We ran DFT-r2SCAN on Zr10ReSb5 (I422) and found that its formation energy is -0.71 eV per atom.
When Ag3TiS4 (P-43m) is calculated with DFT-PBEsol, the density is 4.00 g/cm³ and the states at Fermi level is 0.55 per eV per atom.